| Compound | Symmetry | Method | Result |
|---|---|---|---|
| AsSe (arsenic monoselenide) | Pbcn | r2SCAN+D4 | energy of exfoliation 24.5 meV/Å^2; exfoliation energy without dispersion correction 11.49 meV/Å^2 |
| NiV2Se4 | P-3m1 | r2SCAN+rVV10 | energy of exfoliation 25.8 meV/Å^2 |
| InAsTe3 | P21/m | vdW-DF-cx | energy of exfoliation 24.2 meV/Å^2 |
| CuAlP2S6 | P21/c | r2SCAN+D4 | energy of exfoliation 16.3 meV/Å^2 |